Calculated properties

H/Si(100)-(2×1) at one H per dimer atom, reaction HfCp2Me2 → Hf(C5H5)2Me* + Me* (opening one of the surface's Si-Si bonds; HfCp2Me2 = bis(cyclopentadienyl)dimethylhafnium), surface cell area 1.18 nm² by ωB97M-V//r2SCAN+rVV10 (remark: r2SCAN+rVV10 missed its lab check on barriers; a lower path may exist) -> activation energy from the adsorbed state 2.17 eV, transition-state energy referenced to the reactants at infinite separation 1.49 eV
α-cristobalite SiO2(101) with 4.9 single silanols per nm², band of the antisymmetric Ga-C stretch of CH3 bonded to Ga (one mode per cell) at the reacting site after the step O-H* + GaMe3 → O-GaMe2* + CH4, 1.6 nm² cell by rev-vdW-DF2 (remark: such values missed their lab check in r2SCAN+rVV10; the product may have lower forms) -> harmonic frequency 599 cm^-1
CoAl in Pm-3m, free-standing 0.64 nm diameter [111] nanowire, 14 atoms per repeat, as Al7Co7, 300 K, current along the wire by DFT (PBEsol) (remark: not checked against measurements; a lower magnetic state may have been missed) -> ballistic conductance for a Fermi level shift of -0.2 eV 3.49 G₀, ballistic conductance for a Fermi level shift of -0.1 eV 3.34 G₀, ballistic conductance for a Fermi level shift of +0.1 eV 3.89 G₀, ballistic conductance for a Fermi level shift of +0.2 eV 4.07 G₀
the reaction BHN(C(CH3)(NCH3))(CH3)* → BN(C(CH3)(NCH3))(CH3)* + H* on Ir(111) by r2SCAN+rVV10//rev-vdW-DF2 (remark: the same calculation in rev-vdW-DF2 missed its lab check; the top lies below the separated reactants or products) -> E_a from the adsorbed reactant -0.01 eV
B at the Σ5 (210)[001] symmetric tilt grain boundary in fcc Cu, interstitial, 3.5 solute atoms per nm² by r2SCAN + Landauer transport (remark: this method missed its lab check on pure metals' clean boundaries; may not be converged) -> Δγ_GB (specific resistance change from the clean GB) 0.15 fΩ m², specific resistance (resistance × area) 0.291 fΩ m², mean electron reflection probability 25.2 %, Landauer G/A 0.8657 ×10¹⁵ S/m²
magnesium- and tungsten-codoped wurtzite AlN, with 37.5% and 12.5% of cation sites occupied, respectively, zero stress, one Al24Mg18W6N48 special quasirandom structure (SQS) by r2SCAN+rVV10 -> theoretical density 4.281 g/cc
second transition state in the aqueous cleavage of the Si-O bond of Si(CH3)2(OH)-OSi(OH)3 (a cluster model of a low-k organosilicate) by HF, 3 further explicit waters, etchant at 1 mol/L, associative path; at this point: Si-O breaks and H transfer by B3LYP-D4/C-PCM -> Si(central)–O(leaving) bond length 2.018 angstrom, modulus of the imaginary frequency ω_i 243 cm^-1
amorphous oxide of Ga and Zn in the atomic ratio 1:1, O atom (bonded to 2 Ga and 2 Zn; 3.57 Å from the defect) at interstitial H (charge +1; as a hydroxyl; nearest metals Zn at 2.4 Å, Zn at 2.4 Å, Zn at 2.5 Å, Ga at 2.6 Å and Ga at 2.7 Å) by DFT (r2SCAN) (remark: such values missed their lab check; a learned potential made the glass; includes a lasting rearrangement of the glass) -> oxygen-17 quadrupolar coupling C_Q 3.58 MHz, electric field gradient asymmetry parameter 0.39
Pca2₁ Hf0.5Zr0.5O2 with 3.12% Mg on cation sites, compensated by vacancies on 1.56% of O sites, (111) film, in-plane biaxial strain +3%, a single quasi-random Zr16Hf15MgO63 configuration, best (lowest) unconstrained path found for reversing P in 32 f.u. by r2SCAN+rVV10 (remark: not checked against measurements) -> polarization switching barrier 24.5 meV per formula unit
amorphous phase of In-Ga-Zn-O with 1:4:1 cation stoichiometry, Ga atom (bonded to 5 O at 1.87 to 2.04 Å) (the lower in coupling of 2 such), quenched, defect-free, sample ID 1 by HSE06 on r2SCAN geometries (remark: such values missed their lab check; a learned potential made the glass) -> quadrupole interaction constant C_Q of the ⁷¹Ga nucleus -14.4 MHz
gas-phase reaction Zr(SiH3)(OMe)3 → Zr(OMe)3 + SiH3 by a collision-limit estimate on ωB97M-V//PBE0-D3(BJ) (remark: not checked against measurements) -> log₁₀ of the upper-bound high-pressure-limit rate coefficient in s⁻¹ at 200 °C -10.3, log₁₀ of the upper-bound high-pressure-limit rate coefficient in s⁻¹ at 300 °C -5.3, log₁₀ of the upper-bound high-pressure-limit rate coefficient in s⁻¹ at 400 °C -1.7
a parallel bilayer of InSe in AbbA BccB stacking, at +4% biaxial strain, sites lettered from the bottom, anions in capitals by rev-vdW-DF2 with spin-orbit coupling (remark: not checked against measurements) -> mean on-site electrostatic potential of the top layer with respect to that of the bottom layer 20.0 mV
(10-10) face of GaN with no preadsorbed species, etch step CH3Cl(g) → CH3 (on 1 N) + Cl (on 1 Ga) (CH3Cl breaking its C-Cl bond), cell area 0.99 nm² by r2SCAN+rVV10 (remark: not checked against measurements) -> adsorption energy ΔE_ads of the unreacted species (more negative = more strongly bound) -0.84 eV, product energy minus the sum of the isolated reactant energies -2.52 eV
P63mc 4H-SiC with 2.08% In occupancy of the C sublattice (1.0×10²¹ cm⁻³), periodic supercell, dopant charge state q = 0, h site next to 4 Si, undoped r2SCAN cell parameters, site point group 3m, SOC not included by DFT (r2SCAN) (remark: not checked against measurements; another form is close in energy, and other methods may prefer it) -> doping-induced shift of the lowest level of the split valence band edge (majority spin) -0.185 eV, spectral wt. (lowest VB-edge sublevel, maj. spin) 78 %, ΔE_VBM (doped − undoped, 2nd-lowest sublevel, maj. spin) 1.235 eV, spectral weight of the next-to-lowest majority-spin level formed by the splitting of the top of the valence band 15 %
surface reaction between N(CH3)2* and N2H4* giving HN(CH3)2* and NH2NH* on molybdenum (110) by optB88-vdW//rev-vdW-DF2 (remark: the same calculation in rev-vdW-DF2 missed its lab check) -> activation energy relative to the separately adsorbed reactants 0.57 eV
aqueous-phase In–P bond scission in the InP cluster model In(OH)2(H2O)-PH2 by CH3COOH, 3 extra explicit H2O, [etchant] = 1 M, incoming ligand coordinates to the metal first by PBE0-D3(BJ)/SMD//B3LYP-D4 (remark: this method missed its lab check; includes the metal's uptake of water; the metal may hold too few waters) -> free-energy change from the separated reactants to the third intermediate at 25 °C (scissile bond intact, incoming non-water group coordinated to the metal) 2.8 kJ mol⁻¹, ΔG of the product complex vs. separated reactants (25 °C) 6.6 kJ mol⁻¹
NH3 on Ru(0001) with 11.8 preadsorbed O atoms per nm², supercell area of 1.02 nm² by RPBE//rev-vdW-DF2 (remark: the same calculation in rev-vdW-DF2 missed its lab check on clean surfaces) -> surface binding energy of the adsorbate, E_b (negative if bound) -1.07 eV, change in adsorption energy relative to the clean surface (positive = weaker binding) -0.42 eV
amorphous phase of In-Ga-Zn-O with 4:1:1 cation stoichiometry, Ga atom (bonded to 5 O; 2.46 Å from the defect) at interstitial H (charge -1; as a hydroxyl; nearest metals Ga at 2.5 Å, In at 2.6 Å, In at 2.7 Å, Ga at 2.8 Å and In at 3.1 Å) by LAK on r2SCAN geometries (remark: such values missed their lab check; a learned potential made the glass; metals trap two of the electrons, and in HSE06 such forms are almost never as stable as charge +1; includes a lasting rearrangement of the glass; the sign means little, as η is near 1) -> quadrupole interaction constant C_Q of the ⁷¹Ga nucleus 9.6 MHz
amorphous-phase InGaZnO4, O atom (bonded to 1 In, 1 Ga and 2 Zn; 2.84 Å from the defect) at an O vacancy holding one H (charge +1; as H on metal; the missing O was bonded to 1 In and 3 Zn; nearest metals Zn at 1.9 Å, Zn at 2.0 Å, In at 2.0 Å, Zn at 2.8 Å and Zn at 3.3 Å) by HSE06 on r2SCAN geometries (remark: such values missed their lab check; a learned potential made the glass; includes a lasting rearrangement of the glass) -> oxygen-17 quadrupolar coupling C_Q 2.48 MHz
ZrC in Fm-3m, cleavage on the (110) plane, cut between atomic planes 1.67 Å apart, with Zr and C outermost on both sides by r2SCAN+rVV10 on r2SCAN geometries (remark: not checked against measurements) -> relaxed W_sep (1×1 cell, total for the two surfaces) 7.47 J m⁻², unrelaxed cleavage energy (total for both faces) 8.08 J m⁻², maximum traction under rigid separation (estimated at the r2SCAN peak-traction opening) 46.5 GPa
GaEt3 adsorbed on Si0.5Ge0.5(100)-(2×1), with one Cl on each dimer atom, intact molecule, surface coverage 0.82 nm^-2 by r2SCAN+rVV10 (remark: not checked against measurements; one random arrangement of the alloy; at best metastable, as a reacted form is lower in r2SCAN+rVV10) -> adsorption energy, negative when adsorption is favourable -0.57 eV
the gas-phase dissociation GeCl2(OMe2)⁻ (in loosely held pieces) → GeCl2⁻ + Me2O by ωB97M-V//ωB97X-D3(BJ) (remark: not checked against measurements) -> E_diss at 0 K 0.28 eV
the gas-phase dissociation SiH2I2⁻ → SiH2I⁻ + I by ωB97M-V//ωB97X-D3(BJ) (remark: not checked against measurements) -> E_diss at 0 K 1.91 eV
AlN(10-10), with one NH2 on each top Al and one H on each top N, reaction N-AlEt2* + H → N-AlEt(CH2CH2)* + H2 (hydrogen abstraction by a radical; following N-H* + AlEt3 → N-AlEt2* + C2H6; the grafted Al is bonded to one N and one NH2 of the surface), 0.93 nm² cell by rev-vdW-DF2//r2SCAN+rVV10 (remark: not checked against measurements; no other adsorption site was searched) -> binding energy of the reactant to the surface (negative if bound) -0.07 eV
the reaction NH3* + I* → NH2* + HI* on Si-terminated NbSi2(10-12) by r2SCAN+rVV10//rev-vdW-DF2 (remark: the same calculation in rev-vdW-DF2 missed its lab check) -> activation energy relative to the separately adsorbed reactants 1.39 eV
gaseous GeMe(OH), name: hydroxo(methyl)germanium by binary-encounter-Bethe (BEB) theory on Hartree-Fock orbitals with an ωB97M-V threshold (remark: not checked against measurements) -> electron-impact total ionization cross section (TICS) at 10 eV 0.284 Å², electron-impact total ionization cross section (TICS) at 12 eV 0.732 Å², electron-impact total ionization cross section (TICS) at 15 eV 1.49 Å², electron-impact total ionization cross section (TICS) at 20 eV 3.34 Å², electron-impact total ionization cross section (TICS) at 30 eV 5.90 Å², electron-impact total ionization cross section (TICS) at 50 eV 7.88 Å²
OH adsorbed on the clean Ti(0001) surface, coverage 0.84 per nm², reacted: split into O (on Ti) and H (on Ti), 1 O-H bond opened by r2SCAN+rVV10 (remark: this method missed its lab check; the slab's magnetism is unchecked; the slab's magnetism is probably much exaggerated; other products may be lower) -> reaction energy for chemisorption from the gas, with reaction at the surface (negative = exothermic) -7.20 eV
clean (110)-oriented RuAl surface, surface Al atom (bonded to 6 Ru and 4 Al, and to F of the adsorbate; level with the adsorbate-free surface's top heavy atom) beside intact adsorbed BF3, at a coverage of 1.00/nm² by r2SCAN ΔSCF on r2SCAN+rVV10 geometries (remark: its lab check passed, but had no case like this) -> Al 2p3/2 BE shift from the substrate signal 0.69 eV, Al 2p3/2 CLS in the initial-state approximation, relative to the substrate peak 0.81 eV, Al 2p3/2 core-level shift from the substrate line (final-state part only) -0.12 eV
θ-CuAl2 (112)[1-10] STGB with interstitial B, 1.21 solute atoms/nm² by r2SCAN + Landauer transport (remark: this method missed its lab check on pure metals' clean boundaries; may include another fault beside the boundary; a lower structure may exist; the solute hardly binds there; the solute's site lies off the boundary plane; may not be converged) -> Δγ_GB (specific resistance change from the clean GB) 0.157 fΩ m², specific resistance (resistance × area) 0.745 fΩ m², mean electron reflection probability 42.6 %, Landauer G/A 0.5712 ×10¹⁵ S/m²
free pair of neutral hafnium and osmium atoms, pair energy minus the sum of the isolated-atom energies, lowest state found by scalar-relativistic LDA (remark: not checked against measurements; lacks spin-orbit coupling, which matters here) -> interatomic potential energy U(r) at r = 1.1 Å 152.3 eV, interatomic potential energy U(r) at r = 1.2 Å 88.53 eV, interatomic potential energy U(r) at r = 1.3 Å 49.70 eV, interatomic potential energy U(r) at r = 1.4 Å 25.86 eV, interatomic potential energy U(r) at r = 1.5 Å 11.28 eV, interatomic potential energy U(r) at r = 1.6 Å 2.489 eV
HfO2(001) (monoclinic, clean surface), surface O atom (bonded to H and 2 Hf; donating an H bond to O; level with the adsorbate-free surface's top heavy atom) beside reacted MeOH (split into CH3O (on Hf) and H (on O)), at a coverage of 0.95/nm² by r2SCAN on r2SCAN+rVV10 geometries (remark: the surface is metastable, as it has a lower form; other products may be lower) -> Bader atomic charge q(O) in the electronic ground state -1.33 e, Bader charge of O with the core hole (hole charge included) -1.00 e
dissociative (e,2e) reaction of gas-phase TiClBr2 leading to neutral TiBr2 and the Cl⁺ ion by PBE0-D3(BJ)//ωB97X-D3(BJ) (remark: not checked against measurements) -> thermochemical threshold at 0 K 17.38 eV